{"formula": "Ti2RhSi2", "sg": "P4/mbm, no. 127", "case": "gallium substitutional on silicon, 1/12 substitution", "xc": "HSE06", "substitution energy [eV]": 0.9}
{"formula": "ScAgZn2", "sg": "Fm-3m, no. 225", "case": "hafnium substitutional on scandium, 1/8 substitution", "xc": "r2SCAN+SOC", "substitution energy [eV]": 0.7}
{"formula": "Hf3Zr2C2N3", "sg": "Cm, no. 8", "case": "boron substitutional on carbon (next to 3 Hf and 3 Zr), 1/6 substitution", "xc": "r2SCAN", "substitution energy [eV]": 1.1}
{"formula": "Co2WSi2", "sg": "I4/mmm, no. 139", "case": "titanium substitutional on tungsten, 1/5 substitution", "xc": "r2SCAN", "substitution energy [eV]": -2.7}
{"formula": "Y2Ir3GaSi4", "sg": "P-4m2, no. 115", "case": "cadmium substitutional on gallium, 1/4 substitution", "xc": "SevenNet-0 (machine-learned potential)", "substitution energy [eV]": 0.9}
{"formula": "orthorhombic Cu3AsS4", "case": "selenium substitutional on arsenic, 1/4 substitution", "xc": "SCAN+rVV10", "remark": "doubtful: it includes the strain energy of another functional's geometry", "substitution energy [eV]": 1.7}
{"formula": "BaZn2", "sg": "Imma, no. 74", "case": "lanthanum substitutional on barium, 1/8 substitution", "xc": "BLYP", "remark": "doubtful: it includes the strain energy of another functional's geometry", "substitution energy [eV]": 0.0}
{"formula": "Zr2Ti3Si4", "sg": "P2_1/c, no. 14", "case": "indium substitutional on silicon (next to 1 Si, 5 Ti and 3 Zr), 1/16 substitution", "xc": "vdW-DF-C09", "remark": "doubtful: it includes the strain energy of another functional's geometry", "substitution energy [eV]": 2.6}
{"formula": "Nb3Ga2C", "sg": "P4_132, no. 213", "case": "vanadium substitutional on niobium, 1/12 substitution", "xc": "PBEsol", "substitution energy [eV]": 0.3}
{"formula": "ilmenite-type zinc metagermanate", "sg": "R-3, no. 148", "case": "silicon substitutional on zinc, 1/8 substitution", "xc": "TM", "remark": "doubtful: it includes the strain energy of another functional's geometry", "substitution energy [eV]": 2.1}
{"formula": "B-type scandium(III) oxide", "case": "yttrium substitutional on scandium (site 2 of 3), 1/18 substitution", "xc": "PBEsol", "substitution energy [eV]": 0.1}
{"formula": "Li8N2Te", "sg": "I4_1md, no. 109", "case": "selenium substitutional on nitrogen, 1/8 substitution", "xc": "HSE06", "substitution energy [eV]": -0.3}
{"formula": "ScIn2AlN4", "sg": "Amm2, no. 38", "case": "zirconium substitutional on scandium, 1/4 substitution", "xc": "r2SCAN+D3(BJ)", "substitution energy [eV]": 0.9}
{"formula": "CaScAuSe3", "sg": "P2_1/m, no. 11", "case": "silver substitutional on calcium, 1/4 substitution", "xc": "HSE06", "substitution energy [eV]": 4.1}
{"formula": "Ta5In", "sg": "C2/m, no. 12", "case": "vanadium substitutional on tantalum (site 1 of 3), 1/20 substitution", "xc": "MACE-MPA-0 (machine-learned potential)", "substitution energy [eV]": 0.0}
{"formula": "Co3Si7", "sg": "Im-3m, no. 229", "case": "gallium substitutional on silicon (4-fold site), 1/28 substitution", "xc": "PET-OMat-S (machine-learned potential)", "substitution energy [eV]": -0.2}
{"formula": "Hf3Zr4TaN8", "sg": "R-3m, no. 166", "case": "sodium substitutional on zirconium (site 1 of 2), 1/8 substitution", "xc": "HSE06", "substitution energy [eV]": 1.3}
{"formula": "CdGeTeO6", "sg": "P312", "case": "F substituting for O, 1 in 18", "xc": "HSE06", "remark": "doubtful: it includes the strain energy of another functional's geometry", "substitution energy [eV]": 0.5}
{"formula": "TiFeO4", "sg": "I-4m2, no. 119", "case": "cobalt substitutional on iron, 1/5 substitution", "xc": "r2SCAN", "substitution energy [eV]": 1.2}
{"formula": "MgHg3Te4", "sg": "P-43m, no. 215", "case": "gallium substitutional on mercury, 1/12 substitution", "xc": "PET-OMAD-S (machine-learned potential)", "substitution energy [eV]": -0.2}
{"formula": "HgGa4Sb4Se", "sg": "R3m, no. 160", "case": "germanium substitutional on gallium (site 4 of 4), 1/16 substitution", "xc": "optPBE-vdW", "remark": "doubtful: it includes the strain energy of another functional's geometry", "substitution energy [eV]": 0.8}
{"formula": "K2H2AlOF5", "sg": "Cmcm", "case": "Ge substituting for Al, 1 in 4", "xc": "r2SCAN+rVV10", "remark": "doubtful: it relaxed to a cell whose proportions differ from the given one's by over 8%", "substitution energy [eV]": 7.2}
{"formula": "HfP2S6", "sg": "Fdd2", "case": "As substituting for P, 1 in 8", "xc": "HSE06", "remark": "doubtful: it includes the strain energy of another functional's geometry", "substitution energy [eV]": 1.0}
{"formula": "Ti5Si4", "sg": "P4_12_12, no. 92", "case": "gallium substitutional on silicon (site 2 of 2), 1/16 substitution", "xc": "N12", "remark": "doubtful: it includes the strain energy of another functional's geometry", "substitution energy [eV]": 1.1}
{"formula": "Cd3ZnSeTe3", "sg": "Pmm2", "case": "Ga substituting for Cd (next to 1 Se and 3 Te), 1 in 12", "xc": "PET-OMat-S (machine-learned potential)", "substitution energy [eV]": 0.6}
{"formula": "Co2CuSi2", "sg": "P4/mbm, no. 127", "case": "rhodium substitutional on cobalt, 1/12 substitution", "xc": "r2SCAN", "substitution energy [eV]": -0.4}
{"formula": "CuIn2S2Se2", "sg": "C2", "case": "As substituting for Se, 1 in 10", "xc": "r2SCAN+D3(BJ)-ATM", "substitution energy [eV]": 1.1}
{"formula": "NbRu2RhAl2", "sg": "P4mm", "case": "Co substituting for Ru (14-fold site), 1 in 8", "xc": "HSE06", "substitution energy [eV]": 1.7}
{"formula": "Sr5PtAg2", "sg": "P-1, no. 2", "case": "palladium substitutional on platinum, 1/4 substitution", "xc": "SevenNet-l3i5 (machine-learned potential)", "substitution energy [eV]": 0.7}
{"formula": "MgScAg2F7", "sg": "Imm2, no. 44", "case": "chlorine substitutional on fluorine (site 1 of 6), 1/28 substitution", "xc": "HSE06", "substitution energy [eV]": 2.1}
{"formula": "Fe4Pt", "sg": "I4/m, no. 87", "case": "zinc substitutional on platinum, 1/5 substitution", "xc": "BEEF-vdW", "remark": "doubtful: it includes the strain energy of another functional's geometry", "substitution energy [eV]": 0.5}
{"formula": "VPd5As", "sg": "P4/mmm, no. 123", "case": "antimony substitutional on arsenic, 1/4 substitution", "xc": "r2SCAN", "substitution energy [eV]": 0.4}